| formula | symmetry | case | functional | remark | computed energy gap [eV] | experiment |
|---|---|---|---|---|---|---|
| YRhInGa4 | P4/mmm, #123 | - | r2SCAN meta-GGA | - | 0.00 | - |
| AgTlSTe | I212121, #24 | - | HSE06 hybrid DFT | - | 0.25 | - |
| Cu2SiSTeSe | P21, #4 | - | r2SCAN meta-GGA | - | 0.85 | - |
| scandium sesquisulfide | R-3, #148 | under an applied pressure of 1 GPa | HSE06 hybrid DFT | - | 2.41 | Sc2S3 (Fddd) at ambient pressure: band gap 2.78 eV |
| Rb2PbZnF6 | Fm-3m, #225 | - | vdW-DF | - | 4.23 | - |
| AgCuF6 | R-3, #148 | - | AM05 | doubtful: a missing or small moment may come from starting with too little spin, or none | 0.00 | - |
| AuPS2 | Cm, #8 | - | HSE06+D3 | - | 1.06 | - |
| RbCu2AgTeSe | Cm, #8 | - | DD-r²SCANH | - | 2.98 | - |